First-principles data

SG4 predicts that Sn$_{5}$STe$_{4}$ in Imm2 (2 GPa) has a volume per atom of 28 Å³/atom.
r2SCAN meta-GGA predicts that Pb$_{3}$MgS$_{3}$Se in R3m ((0001)-plane biaxial strain: +1.5%) has a volume per atom of 25 Å³/atom.
MACE-MPA-0 (machine-learned potential) gives NiSc$_{3}$ in Cmcm ((001)-plane biaxial strain: -4.5%) a volume per atom of 20 Å³/atom.
r2SCAN meta-GGA predicts that NiVHf$_{2}$Si$_{4}$ in Pmm2 has a volume per atom of 15 Å³/atom.